Q: What does PBE0 give for CaH(BH4) [Pmn2_1, no. 31]?
A: The band gap by PBE0 is 5.02 eV.